We ran r2SCAN+rVV10 on a (110)-oriented surface of gadolinium tantalate (GdTaO4) (space group P2/c, #13) and found that its semilocal IP is 7.86 eV and its depth of the conduction band minimum below the vacuum level in semilocal DFT is 3.36 eV.